Calculations on a Zn atom (bonded to 4 O; 3.71 Å from the defect) at an O vacancy with one H 4.0 Å away (charge -1; as H on metal; the missing O was bonded to 1 Ga and 2 Zn; the metals nearest to the vacant site are Zn at 1.4 Å, Zn at 1.7 Å, Ga at 2.1 Å, Ga at 3.1 Å and Zn at 3.2 Å) in amorphous oxide of Ga and Zn in the atomic ratio 1:2 with DFT (r2SCAN) (remark: such values missed their lab check; a learned potential made the glass; metals trap two of the electrons, and in HSE06 such forms are almost never as stable as charge +1) yield a ⁶⁷Zn quadrupole coupling constant (C_Q) of 44.1 MHz and an asymmetry parameter η of the electric field gradient tensor of 0.20.

Calculations on a Zn atom (bonded to 4 O at 1.91 to 2.16 Å) in amorphous In-Ga-Zn oxide (In:Ga:Zn = 2:1:3) (defect-free, quenched sample 7) with HSE06 on r2SCAN geometries (remark: such values missed their lab check; a learned potential made the glass; the sign means little, as η is near 1) yield a ⁶⁷Zn quadrupole coupling constant (C_Q) of -14.3 MHz.

With DFT (r2SCAN), we obtain for a Zn atom (bonded to 4 O; 2.91 Å from the defect) at an O vacancy (charge +2; the missing O was bonded to 2 In and 2 Zn; nearest metals Zn at 2.1 Å, Zn at 2.5 Å, In at 2.5 Å, Zn at 2.9 Å and In at 2.9 Å) in amorphous In-Zn oxide (In:Zn = 1:3) (remark: such values missed their lab check; a learned potential made the glass; includes a lasting rearrangement of the glass) a ⁶⁷Zn quadrupole coupling constant (C_Q) of -18.9 MHz and an asymmetry parameter η of the electric field gradient tensor of 0.84.

Calculations on a Zn atom (bonded to 3 O; to 4 O without the defect; 2.51 Å from the defect) at an O vacancy (charge 0; the missing O was bonded to 1 In and 3 Zn; nearest metals In at 2.1 Å, Zn at 2.2 Å, Zn at 2.5 Å, Zn at 2.7 Å and Zn at 3.1 Å) in amorphous oxide of In and Zn in the atomic ratio 1:5 with DFT (r2SCAN) (remark: such values missed their lab check; a learned potential made the glass; it may ionize in a larger cell) yield a ⁶⁷Zn quadrupole coupling constant (C_Q) of 54.7 MHz and an asymmetry parameter η of the electric field gradient tensor of 0.10.